Calculated properties

Task: estimate the r2SCAN meta-GGA result for Li2Sr2PuN4 (C2/m).
Answer: hole mass (along b) 0.40 m_e and hole mass (at 27° from [101]) 44 m_e

Task: estimate the r2SCAN+rVV10 shifted to the HSE06 gap result for ordered FeTe0.75S0.25 (P4mm).
Answer: refractive index at 589 nm (across c) 5.12 and refractive index at 589 nm (along c) 3.52